First-principles data

r²SCAN+rVV10 with HSE06 band edges predicts that the cubic Na₂S (111)/rhombohedral Al₂O₃ (0001) heterointerface has a valence band discontinuity ΔEv (positive if higher in Na₂S) of 0.157 eV and a conduction band discontinuity ΔEc (positive if higher in Na₂S) of -4.45 eV.

r²SCAN+rVV10 with HSE06 band edges gives the monoclinic BiO₂ (100)/hexagonal GaN (112̄0) heterointerface a valence band discontinuity ΔEv (positive if higher in BiO₂) of -1.27 eV and a conduction band discontinuity ΔEc (positive if higher in BiO₂) of -2.16 eV.

r²SCAN+rVV10 with HSE06 band edges gives the mullite-type Bi₂Al₄O₉ (100)/rutile CoF₂ (100) heterointerface, coincidence cell 2 a valence band discontinuity ΔEv (positive if higher in Bi₂Al₄O₉) of 2.09 eV and a conduction band discontinuity ΔEc (positive if higher in Bi₂Al₄O₉) of 0.981 eV.

r²SCAN+rVV10 with HSE06 band edges predicts that R-3m NaN3(11-20) on P213 ZrOS(110) has a valence band discontinuity ΔEv (positive if higher in NaN₃) of -0.0567 eV and a conduction band discontinuity ΔEc (positive if higher in NaN₃) of 1.70 eV.

r²SCAN+rVV10 with HSE06 band edges predicts that the hexagonal Na₃P (0001)/cubic Si (111) heterointerface, coincidence cell 2 has a valence band discontinuity ΔEv (positive if higher in Na₃P) of -1.11 eV and a conduction band discontinuity ΔEc (positive if higher in Na₃P) of -1.07 eV.

r²SCAN+rVV10 with HSE06 band edges predicts that Fm-3m MgO(100) on I-42d MgGeAs2(001) has a valence band discontinuity ΔEv (positive if higher in MgO) of -1.38 eV and a conduction band discontinuity ΔEc (positive if higher in MgO) of 3.80 eV.

r²SCAN+rVV10 with HSE06 band edges gives the cubic BAs (110)/trirutile MgSb₂O₆ (001) heterointerface, coincidence cell 2 a valence band discontinuity ΔEv (positive if higher in BAs) of 2.73 eV and a conduction band discontinuity ΔEc (positive if higher in BAs) of 1.22 eV.

r²SCAN+rVV10 with HSE06 band edges gives the cubic C (100)/orthorhombic Au₂O₃ (110) heterointerface a valence band discontinuity ΔEv (positive if higher in C) of 0.470 eV and a conduction band discontinuity ΔEc (positive if higher in C) of 3.27 eV.